First-principles data

TiSi₂O₆ with an amorphous structure, one HCl molecule, lowest-energy interstitial site of one cell, centre 2.46 Å from the nearest pristine host atom, shortest contact with the host H···O 1.63 Å, static configuration by r2SCAN+rVV10 (remark: a learned potential made the glass; for the intact gas, which may also react with the glass) => QTAIM charge of the molecule -0.01 e, intramolecular bond length 1.329 Å, maximum displacement d_max of any glass atom 0.34 Å, glass deformation energy E_def 0.42 eV
Al₃O₃N with an amorphous structure, one N2 molecule, at one cell's bottleneck, in a ring of 5 Al, 2 N and 3 O atoms, centred 2.01 Å from the nearest atom of the undisturbed glass, closest contact N to O 2.15 Å, at the transition state by r2SCAN+rVV10 (remark: a learned potential made the glass; bonds of the glass change; for the intact gas, which may also react with the glass; the gas is partly an ion, which semilocal DFT favours; a lower path may be missing) => QTAIM charge of the molecule -0.42 e, intramolecular bond length 1.131 Å, maximum displacement d_max of any glass atom 0.60 Å, glass deformation energy E_def 2.28 eV